Calculated properties

Compound, Space group, Theory, Net magnetic moment [μB/atom]
LiCuCrO4, I-4, DFT-r2SCAN, 0.00